First-principles data

| Crystal | System | Method | Remark | O 1s XPS binding energy shift vs. the mean over O atoms in the defect-free film [eV] |
|---|---|---|---|---|
| amorphous InGaZnO4 of low density (5.24 g/cm³) | O atom (neighbours Ga at 1.83 Å (which has 4 O), Zn at 2.03 Å (4 O), In at 2.10 Å (5 O)), defect-free, quenched sample 1 | HSE06 ΔSCF on r2SCAN geometries | not checked against measurements; a learned potential made the glass | -0.07 |